HSE06 on r2SCAN geometries run on 4H-SiC (P63mc) with As on 6.25% of the C sites (3.0×10²¹ cm⁻³), periodic array of neutral dopants, site beside 4 Si (hexagonal), at the undoped r2SCAN lattice, site symmetry 3m, no spin-orbit coupling (remark: not checked against measurements; another form is close in energy, and other methods may prefer it; its carriers are neither clearly free nor bound; the valence band edge is ill-defined) finished: doping shift ΔEv of the lowest-energy component of the split VB edge = -0.400 eV, spectral weight in the lowest-energy level arising from valence band edge splitting = 50 %, valence band edge shift due to doping (second split component from the bottom) = 0.781 eV, weight of the second-lowest split VBM level in the spectral function = 43 %
r2SCAN on r2SCAN+rVV10 geometries run on adsorbate-free Ir (111) facet, surface Ir atom (bonded to 9 Ir, and to Ga of the adsorbate; level with the adsorbate-free surface's top heavy atom; one of 3 alike) beside the adsorbed product of the step GaMe3 → GaMe2* + Me*, coverage 0.98 × 10¹⁴ cm⁻² (remark: the product may have lower forms) finished: initial-state Bader charge of Ir (no core hole) = -0.14 e, q_Bader(Ir) with the core hole (hole charge included) = -0.29 e, range of initial-state Ir 4f7/2 core-level shifts among like atoms (max − min) = 0.12 eV
r2SCAN meta-GGA run on gallium monophosphide, Ga-site Tc, M_tot = 0 μ_B at q = 0, M_tot = 1 μ_B at q = -1 (remark: such values missed their lab check) finished: E(q = 0, Req of q = -1) − E(q = 0, Req of q = 0) = 0.16 eV, Huang–Rhys factor in charge state 0, starting from the geometry of charge state -1 = 8.1, effective mode energy in charge state 0, one-dimensional 0/-1 configuration coordinate = 19 meV, E(q = -1, Req of q = 0) − E(q = -1, Req of q = -1) = 0.16 eV, Huang–Rhys factor in charge state -1, starting from the geometry of charge state 0 = 7.9, effective mode energy in charge state -1, one-dimensional 0/-1 configuration coordinate = 18 meV
DFT (PBEsol) run on wurtzite ZnO with Mg on 66.7% of the cation sites, (0001) film at +2% biaxial strain, one quasi-random Mg32Zn16O48 cell, single domain (remark: the same calculation in r2SCAN+rVV10 missed its lab check) finished: effective d33 of a film clamped by its substrate, along the film normal = 23.32 pm/V
r2SCAN-D4//ωB97X-D3(BJ) run on the gas-phase dissociation ZrF2(NMe2) → ZrF2 + NMe2 (remark: not checked against measurements; a ground state's spin is unsure) finished: 0 K bond dissociation energy = 3.98 eV
r2SCAN+rVV10 on rescaled r2SCAN geometries run on V2AlC (P63/mmc), hydrogen trapped by the carbon vacancy, H adjacent to 6 V, relative to the defect-free crystal and gas-phase H2, pure C as reservoir for the removed C (remark: not checked against measurements) finished: heat of solution without zero-point correction = 1.74 eV, ZPE-corrected solution energy (ZPE from r2SCAN) = 1.77 eV
ωB97X-D3(BJ) run on reaction of VOCl3 with SiH4 to form VO(SiH3)Cl2 and HCl in the gas phase finished: new H–Cl bond length in the second product = 1.28 Å, second-product Mayer bond order for the newly created H–Cl bond = 0.99
r2SCAN+rVV10 run on supported Cu_6 cluster on bare GaAs(110), most stable configuration found, no reaction with the surface (remark: this method missed its lab check; may include a change of the surface itself; an atom lies within the surface; a larger cell may hold a lower, longer shape; rests on an intact structure that is metastable against reacting with the surface) finished: energy to remove one atom from the cluster as an isolated adatom = 0.65 eV
transition-state theory on ωB97M-V//r2SCAN+rVV10 run on hydroxylated α-Al2O3(0001) with 15.3 bridging OH/nm², reaction O-AlEt2* + H2O → O-AlEt(OH)* + C2H6 (co-reactant's ligand exchange; following O-H* + AlEt3 → O-AlEt2* + C2H6; the grafted Al is bonded to one O and one OH of the surface), 1.37 nm² slab cell (remark: r2SCAN+rVV10 missed its lab check on barriers) finished: log10 k (s⁻¹) for barrier crossing from the adsorbed state, 300 °C = 6.4, log10 k (s⁻¹) for barrier crossing from the adsorbed state, 400 °C = 7.3
transition-state theory on rev-vdW-DF2//r2SCAN+rVV10 run on pristine (100) surface of TiN, reaction Mo(cht)(CO)3 → C10H7MoO3* + H* (by C-H scission, on the surface's metal atoms; Mo(cht)(CO)3 = tricarbonyl(cycloheptatriene)molybdenum) at a full inhibitor layer of butylphosphonic acid (bound by BuPO3H2 → PC4H10O3* + ½ H2; 5.6 per nm²), less one molecule per cell,, in-plane cell area 1.78 nm², pressure of the gas 10 Pa (remark: not checked against measurements; from a constrained structure, not a true saddle; its electronic state is in doubt; the final products' energy is unknown; with estimated vibrations) finished: log10 of the net turnover frequency in s⁻¹ at 150 °C, neglecting competing reactions = -52.1, log10 of the net turnover frequency in s⁻¹ at 250 °C, neglecting competing reactions = -42.8, log10 of the net turnover frequency in s⁻¹ at 350 °C, neglecting competing reactions = -36.4
PBEsol at r2SCAN's lattice run on baddeleyite-type HfO2, H_i–F_O center, charge -2, at a 4-fold site of O, C1 symmetry, local vibrational mode: the 3rd highest of 3 finished: harmonic frequency = 915 cm^-1
r2SCAN-D4//ωB97X-D3(BJ) run on gaseous HfH3⁻, singlet, anion of: hafnium trihydride (remark: a ground state's spin is unsure) finished: E(triplet) − E(singlet) = 0.10 eV
transition-state theory on ωB97M-V//PBE0-D3(BJ) run on the gas-phase reaction PH2(SMe) → PH + MeSH (remark: not checked against measurements; the saddle lies below the separated products; the products need a change of spin) finished: decadic logarithm of k∞ in s⁻¹ at a temperature of 200 °C = -11.5, decadic logarithm of k∞ in s⁻¹ at a temperature of 300 °C = -7.1, decadic logarithm of k∞ in s⁻¹ at a temperature of 400 °C = -4.0
transition-state theory on r2SCAN+rVV10 (no better than guessing on published processes) run on pair of bare Ru(0001) and, as its reference, amorphous SiO2 with 4.1 OH/nm², initial uptake of RuO4 after the inhibitor CF3COOH (100 Pa; a full layer wherever it stays), precursor gas at 10 Pa (remark: this method missed its lab check on sticking probabilities; first steps on ideal surfaces, not a film's selectivity; one patch of a glass that a learned potential made; the limits are for a further step that takes 1 s or no time; the slab has a lower form; this approach missed its lab check on selectivity) finished: lower estimate of log10 of the relative uptake rate, Ru(0001) vs. SiO2, at T = 150 °C = -20.9, upper limit of log10 of the uptake rate on Ru(0001) over that on SiO2 at 150 °C = -8.8
r2SCAN meta-GGA run on AlAs (F-43m), in tension along [100], other stresses relaxed finished: σ_true at 1% tensile strain = 0.83 GPa, σ_true at 2.5% tensile strain = 2.13 GPa, σ_true at 5% tensile strain = 4.44 GPa, σ_true at 7.5% tensile strain = 6.92 GPa, σ_true at 10% tensile strain = 9.42 GPa, σ_true at 12.5% tensile strain = 12.0 GPa
ωB97M-V/C-PCM//B3LYP-D4 with no outer waters and a literature proton hydration energy run on aqueous half-reaction [Ru(C3H4N2)(H2O)5]³⁺ + e⁻ ⇌ [Ru(C3H4N2)(H2O)5]²⁺, ligand, in any protonation state: imidazole (remark: the same calculation in ωB97M-V/SMD missed its lab check) finished: E°_red (vs. SHE) = 1.50 V
PBEsol on r2SCAN geometries run on one extra Sr atom in organosilicate glass (SiCOH) with a 1:1 methyl:Si ratio, defect charge +1, EF at mid-gap, mean over cells (lowest-energy site in each) (remark: not checked against measurements; the glass is a bond-switching model) finished: solution energy referenced to bulk Sr = 0.06 eV, insertion energy relative to an isolated Sr atom = -1.75 eV
r2SCAN+rVV10 run on zinc blende AlN co-doped with 6.25% Zn and 2.08% W on the cation sites, zero pressure, one Al44Zn3WN48 SQS (remark: not checked against measurements) finished: lattice constant a = 4.387 Å
ωB97X-D3(BJ) run on gaseous SiMe3(NCO)⁻, doublet, anion of: (isocyanato)trimethylsilane (remark: the ion is at best metastable) finished: Si–C distance (center to ligand) = 1.891 Å, Si–N distance = 1.697 Å, min ∠C-Si-C = 106 deg, largest angle subtended at Si by two C atoms = 107 deg, minimum C-Si-N angle = 108 deg, ∠(C–Si–N)_max = 114 deg
r2SCAN+rVV10//rev-vdW-DF2 run on TiI3/Ti5Si3(0001) with mixed Si/Ti termination (remark: the same calculation in rev-vdW-DF2 missed its lab check; run without spin, with rev-vdW-DF2's change with spin added; may be off by tenths of an eV, from the treatment of spin) finished: energy of formation from Ti(s), HI(g) and H2(g) = -7.73 eV
RPBE on r2SCAN geometries run on bare Si(100)-p(2×2) surface with asymmetric dimers, one impact of a neutral 50 eV Ar atom, incident at 75° from the normal, on a line that passes 0.90 Å from Si at the top and 1.96 Å from Si 0.7 Å below the top, slab at 0 K, at the moment of the greatest force on the projectile (remark: not checked against measurements; one trajectory, not a mean) finished: PE vs. resting slab + distant projectile = 9.97 eV
r2SCAN meta-GGA run on TaC (Fm-3m), Mo migration by the vacancy mechanism, on Ta's site, paired with a vacancy of Ta (remark: not checked against measurements) finished: vacancy–solute binding energy, positive for attraction = 0.14 eV
DFT-LDA run on Hf0.5Zr0.5O2 (polar orthorhombic Pca2₁) doped with Sr on 9.38% of the cation sublattice and charge-balanced by vacancies on 4.69% of O sites, zero pressure, one Zr15Hf14Sr3O61 SQS (remark: not checked against measurements) finished: Hill-averaged bulk modulus = 200 GPa, G_VRH = 81 GPa
ωB97X-D3(BJ) run on gaseous Ta(tBu)Cl4⁻, doublet, anion of: (tert-butyl)tetrachlorotantalum finished: Ta–C distance (center to ligand) = 2.173 Å, smallest tantalum–chlorine internuclear separation (central atom to ligand) = 2.345 Å, center-to-ligand d_max(Ta–Cl) = 2.420 Å, minimum C-Ta-Cl angle = 94 deg, ∠(C–Ta–Cl)_max = 117 deg, min ∠Cl-Ta-Cl = 87 deg